Computed values

Q: What does r²SCAN with half a core hole give for an O atom (of a hydroxyl; neighbours Ga at 2.12 Å (which has 5 O), In at 2.23 Å (6 O), In at 2.27 Å (5 O); H at 0.964 Å; 0.96 Å from the defect) at interstitial H (charge +1; as a hydroxyl; nearest metals In at 2.6 Å, Ga at 2.6 Å, In at 3.0 Å, Ga at 3.0 Å and Zn at 3.5 Å) in InGaZnO₄ (amorphous, low density, 5.53 g/cm³) (remark: such values missed their lab check; a learned potential made the glass; includes a lasting rearrangement of the glass)?
A: The shift of the onset of the O K-edge absorption (relative to the same atom without the defect) is 2.19 eV and the shift of the centroid of the O K-edge absorption (relative to the same atom without the defect) is 1.18 eV.